| Compound | Case | Functional | Remark | Result |
|---|---|---|---|---|
| elementary step CH₃N(CH₂)CH₂* + * → CH₃N(CH)CH₂* + H* on Mo(110) | - | optB88-vdW//rev-vdW-DF2 | the same calculation in rev-vdW-DF2 missed its lab check | activation barrier from the adsorbed reactant 0.64 eV |
| reaction NiCl* → Ni* + Cl* on Al/Ni-terminated NiAl(110) precovered with 6.4 CH per nm² | in-plane cell area 0.94 nm² | rev-vdW-DF2 | this method missed its lab check on clean surfaces' barriers; the surface itself rearranges; the layer rearranges into a lower form than its reference; the layer has a lower arrangement that the search missed; counts from the reactant's rearranged layer | activation barrier from the adsorbed reactant 0.30 eV |
| the reaction cyclo[CH(SiI2)CHCHCHCH]* → (Cp)* + SiI2* on Si-terminated PtSi(011) (axes b < a < c) | - | RPBE//rev-vdW-DF2 | - | activation barrier from the adsorbed reactant 1.19 eV |
| elementary step CH₃NC(CH₃)NCH₂* → CH₂NC(CH₃)NCH₂* + H* on the Ni-terminated (100) surface of δ-Ni₂Si (axes b < a < c) | - | optB88-vdW//rev-vdW-DF2 | the same calculation in rev-vdW-DF2 missed its lab check | activation barrier from the adsorbed reactant 1.21 eV; energy of the transition state relative to the gas-phase reactant -1.54 eV |
| decomposition of surface-bound Al(CH₃)₃I to surface-bound Al(CH₃)₂I and CH₃ on aluminum-terminated Al₃Ta(110) | - | rev-vdW-DF2 | this method missed its lab check; only an estimate, as no saddle converged | activation barrier from the adsorbed reactant 0.47 eV |
| decomposition of adsorbed cyclo[CH(O)CH₂CH₂CHCHCH] to adsorbed 1,3-cyclohexadiene and adsorbed O on Ru(101̄5) | chd: 1,3-cyclohexadiene | rev-vdW-DF2 | this method missed its lab check | activation barrier from the adsorbed reactant 0.34 eV |
| H–N bond cleavage in adsorbed NH, leaving H* and N*, on CoSi₂(110) with mixed Co/Si termination | - | optB88-vdW//rev-vdW-DF2 | the same calculation in rev-vdW-DF2 missed its lab check | activation barrier from the adsorbed reactant 1.67 eV |
| elementary step Ta(NH)Br₂* → Ta(HBr)NBr* on the N termination of ε-TaN(101̄1) | - | r²SCAN+rVV10//rev-vdW-DF2 | the same calculation in rev-vdW-DF2 missed its lab check; only an estimate, as no saddle converged | activation barrier from the adsorbed reactant 2.67 eV |
| HCHO(ads) → HCO(ads) + H(ads) on Si-terminated NiSi₂(111) | - | RPBE//rev-vdW-DF2 | - | activation barrier from the adsorbed reactant 1.44 eV; energy of the transition state relative to the gas-phase reactant 0.54 eV |
| reaction Al(Me-amd)(C2H5)2* → Al(C2H5)2* + Me-amd* on Al-terminated θ-CuAl2(001) | Me-amd: N,N'-dimethylacetamidinate | r²SCAN+rVV10//rev-vdW-DF2 | the same calculation in rev-vdW-DF2 missed its lab check; a lower path, on which other bonds change too, may exist; DFT didn't follow the whole path | activation barrier from the adsorbed reactant 1.60 eV; energy of the transition state relative to the gas-phase reactant -0.40 eV |
| the reaction PH2* → PH* + H* on Co(0001) | - | r²SCAN+rVV10//rev-vdW-DF2 | the same calculation in rev-vdW-DF2 missed its lab check; the saddle is mainly another motion than the bond's breaking | activation barrier from the adsorbed reactant 0.12 eV |
| splitting of surface-bound Mo(NH)F₆ into surface-bound Mo(NH)F₅ and one fluorine adatom on the (001) face of beta-Mo₂N terminated by molybdenum and nitrogen | - | r²SCAN+rVV10//rev-vdW-DF2 | the same calculation in rev-vdW-DF2 missed its lab check; may include the slab's own magnetism | activation barrier from the adsorbed reactant 0.17 eV |
| surface step AlH₂(N(CH₃)₂)* → AlH(N(CH₃)₂)* + H* on the Al/Co-terminated CoAl(110) surface | - | optB88-vdW//rev-vdW-DF2 | the same calculation in rev-vdW-DF2 missed its lab check | activation barrier from the adsorbed reactant 0.02 eV; energy of the transition state relative to the gas-phase reactant -3.36 eV |
| SiO* dissociation to O* and Si* on the Rh(211) surface | - | rev-vdW-DF2 | this method missed its lab check | activation barrier from the adsorbed reactant 1.31 eV; energy of the transition state relative to the gas-phase reactant -2.62 eV |
| the reaction HI* → H* + I* on Si-terminated NbSi2(10-12) | - | rev-vdW-DF2 | this method missed its lab check; the surface itself rearranges | activation barrier from the adsorbed reactant 0.11 eV; energy of the transition state relative to the gas-phase reactant -0.27 eV |
| elementary step CH₃C(O)O* + * → CH₂C(O)O* + H* on Cu(111) | - | r²SCAN+rVV10//rev-vdW-DF2 | the same calculation in rev-vdW-DF2 missed its lab check | activation barrier from the adsorbed reactant 1.76 eV |
| bond scission of adsorbed SiF₂N(CH₃)₂ that gives N(CH₃)₂* and SiF₂* on Si-terminated WSi₂(112) with the tetragonal crystal structure | - | r²SCAN+rVV10//rev-vdW-DF2 | the same calculation in rev-vdW-DF2 missed its lab check | activation barrier from the adsorbed reactant 0.83 eV |
| elementary step Ti(NH)I₃* → TiNI₃* + H* at the N/Ti-terminated (100) surface of TiN | - | r²SCAN+rVV10//rev-vdW-DF2 | the same calculation in rev-vdW-DF2 missed its lab check | activation barrier from the adsorbed reactant 1.58 eV |
| elementary step CH₃CH₂CH₂* → CH₃CHCH₂* + H* at the Ni/Si-terminated (111) surface of NiSi | - | RPBE//rev-vdW-DF2 | the barrier may be too low, as DFT didn't follow the whole path | activation barrier from the adsorbed reactant 1.61 eV |
| SiCl₃ transfer from adsorbed cyclo[CH(SiCl₃)CHCHCHCH] to the Si-terminated C49-TiSi₂(021) surface (axes a < c < b) to leave adsorbed Cp | - | optB88-vdW//rev-vdW-DF2 | the same calculation in rev-vdW-DF2 missed its lab check; a much lower path may exist; DFT didn't follow the whole path | activation barrier from the adsorbed reactant 1.41 eV; energy of the transition state relative to the gas-phase reactant 0.16 eV |
| elementary step CH₃CH₂CHCH₂* + * → CH₃CHCHCH₂* + H* on Ir(211) | - | optB88-vdW//rev-vdW-DF2 | the same calculation in rev-vdW-DF2 missed its lab check | activation barrier from the adsorbed reactant 0.21 eV; energy of the transition state relative to the gas-phase reactant -1.88 eV |
| Al(C₂H₅)₂* dissociation into Al(C₂H₅)* and C₂H₅* on the Al/Rh-terminated RhAl(110) surface | - | optB88-vdW//rev-vdW-DF2 | the same calculation in rev-vdW-DF2 missed its lab check | activation barrier from the adsorbed reactant 0.16 eV |
| RuSi(110) (CsCl type, Ru/Si-terminated): cyclo[CH(SiI₃)CHCHCHCH]* → cyclo[CH(SiI₂)CHCHCHCH]* + I* | - | optB88-vdW//rev-vdW-DF2 | the same calculation in rev-vdW-DF2 missed its lab check | activation barrier from the adsorbed reactant 0.18 eV; energy of the transition state relative to the gas-phase reactant -1.37 eV |
| CHNH₂_ad → NH₂_ad + CH_ad on ZrSi₂(021) (Si-term., c < a < b) | - | r²SCAN+rVV10//rev-vdW-DF2 | the same calculation in rev-vdW-DF2 missed its lab check | activation barrier from the adsorbed reactant 1.42 eV |